[BLYP] (110)-oriented Cs2KIrF6 surface (Fm-3m), 9.6 Å film: E_vac − E_CBM = 1.89 eV
[r²SCAN] (100)-oriented In4AlAs5 surface (I-4), 19.0 Å film: E_vac − E_CBM = 3.70 eV
[r2SCAN+D3(BJ)-ATM] (110)-oriented thortveitite-type Sc2Ge2O7 surface (C2/m), 10.3 Å film: E_vac − E_CBM = 2.84 eV
[LDA] PbSn4S5 (I4), (100) surface, 18.3 Å film: E_vac − E_CBM = 3.78 eV